Calculated properties

| formula | space group | case | method | remark | result |
|---|---|---|---|---|---|
| hydroxylated monoclinic ZrO2(-111) surface (4.5 bridging OH/nm²) | - | surface O atom (bonded to 2 H and Zr; donating an H bond to S; 0.5 Å above the adsorbate-free surface's top heavy atom) beside reacted HexSH (split into C6H13S (on Zr) and H (on O)), surface coverage 0.75 nm⁻² | r²SCAN on r²SCAN+rVV10 geometries | other products may be lower | net Bader charge of the oxygen atom in the ground state -1.31 e; q_Bader(O) with the core hole (hole charge included) -0.82 e |
| α-Al2O3 | R-3c | F on O's site next to Ga on Al's site, charge +1 | r²SCAN | - | q_Bader(O) for one atom 2.0 Å from the defect center -1.56 e; average partial charge from Bader analysis of 3 oxygen atoms 2.1 Å away from the defect center -1.59 e; q_Bader(Al) for one atom 2.2 Å from the defect center 2.53 e; q_Bader(Al) for one atom 2.3 Å from the defect center 2.52 e; q_Bader(O) for one atom 2.8 Å from the defect center -1.68 e; q_Bader(Al) for one atom 2.8 Å from the defect center 2.53 e |
| 0.5 ML O(3-fold hollow)/Mo(110)-(2×1) | - | surface O atom (bonded to 3 Mo, and to Mg of the adsorbate; 0.1 Å above the adsorbate-free surface's top heavy atom; one of 2 alike) beside intact adsorbed MgCp2, surface coverage 0.89 nm⁻² | r²SCAN on r²SCAN+rVV10 geometries | partly dissociated, with a bond stretched by over 18% | net Bader charge of the oxygen atom in the ground state -1.23 e; q_Bader(O) with the core hole (hole charge included) -0.83 e |
| dehydrated amorphous SiO2 with strained, exposed Si sites and 1.4 free OH/nm² | - | O atom (in C7H5CoO2; bonded to C; accepting an H bond from O) of reacted CoCp(CO)2 (inserted into a surface Si-O bond), surface coverage 0.69 nm⁻² | r²SCAN on r²SCAN+rVV10 geometries | one small patch, and a learned potential made the glass; the surface is metastable, as it has a lower form; other products may be lower | net Bader charge of the oxygen atom in the ground state -1.16 e; q_Bader(O) with the core hole (hole charge included) -0.69 e; core-hole-induced increase in the adsorbate's Bader electron count (overestimates CT) 0.27 |
| amorphous InGaZnO4 surface with OH at an areal density of 6.9 nm⁻² | - | O atom (in HMoO3; bonded to H and Mo; accepting an H bond from O, donating an H bond to O) of the adsorbed product of the step O-MoO2Cl* + H2O → O-MoO2(OH)* + HCl (earlier: MoO2Cl2 binds at O-H and loses Cl as HCl), surface coverage 0.86 nm⁻² | r²SCAN on r²SCAN+rVV10 geometries | one small patch, and a learned potential made the glass; the surface is metastable, as it has a lower form; the product may have lower forms | net Bader charge of the oxygen atom in the ground state -1.16 e; q_Bader(O) with the core hole (hole charge included) -0.71 e; core-hole-induced increase in the adsorbate's Bader electron count (overestimates CT) 0.29 |
| hydrogen-terminated 4H-SiC(0001) with a single Si–H bond on every outermost Si atom | - | O atom (in HO2; bonded to O, and to Si of the surface; accepting an H bond from O) of reacted O3 (split into OH (with H from the slab, on Si) and HO2 (with H from the slab, on Si)), surface coverage 1.02 nm⁻² | r²SCAN on r²SCAN+rVV10 geometries | other products may be lower | net Bader charge of the oxygen atom in the ground state -0.84 e |
| Ta2N | P-31m | interstitial O, another low site, O next to 4 Ta and 3 N, 1.64 Å from the nearest ideal Ta site | r²SCAN | - | O Bader charge -1.29 e; QTAIM atomic basin volume of O 8.1 Å3 |
| wurtzite BeO | - | O-site vacancy, charge +2, atom: O with 4 Be at 1.55 to 1.69 Å, 2.7 Å from the defect | r²SCAN | - | net Bader charge on O in the ground state -1.72 e; Bader charge difference Δq of O (defective minus pristine crystal) 0.00 e |
| Ag | Fm-3m | O_i diffusion, at the top of the highest barrier on the 3D diffusion pathway, 4 Ag neighboring O | r²SCAN | - | O Bader charge -0.99 e; QTAIM atomic basin volume of O 10.5 Å3 |
| bare monoclinic HfO2(001) | - | O atom (bonded to C, and to Hf of the surface; accepting an H bond from O) of intact adsorbed acetylacetone (enol), coverage 0.95 per nm² | r²SCAN on r²SCAN+rVV10 geometries | the surface is metastable, as it has a lower form; at best metastable, as a reacted form is lower; a bond of the surface opens | net Bader charge of the oxygen atom in the ground state -1.27 e; q_Bader(O) with the core hole (hole charge included) -0.74 e; core-hole-induced increase in the adsorbate's Bader electron count (overestimates CT) 0.25 |
| a-Si3N4 with 4.3 NH2/nm² and 4.3 NH/nm² | - | O atom (in C7H6O; bonded to C, and to Si of the surface) of reacted benzaldehyde (inserted into a surface Si-N bond), surface coverage 0.86 nm⁻² | r²SCAN on r²SCAN+rVV10 geometries | one small patch, and a learned potential made the glass; the surface is metastable, as it has a lower form; other products may be lower | net Bader charge of the oxygen atom in the ground state -1.39 e; q_Bader(O) with the core hole (hole charge included) -0.80 e; core-hole-induced increase in the adsorbate's Bader electron count (overestimates CT) 0.29 |
| hydroxylated wurtzite ZnO(0001), with 5.6 bridging OH per nm² | - | surface O atom (bonded to 2 H and Zn; donating 2 H bonds to O; 0.6 Å above the adsorbate-free surface's top heavy atom) beside reacted acetylacetone (enol) (split into C5H7O2 (on Zn) and H (on O)), coverage 0.92 per nm² | r²SCAN on r²SCAN+rVV10 geometries | the slab has an unscreened polarization field; other products may be lower | net Bader charge of the oxygen atom in the ground state -1.33 e; q_Bader(O) with the core hole (hole charge included) -0.85 e |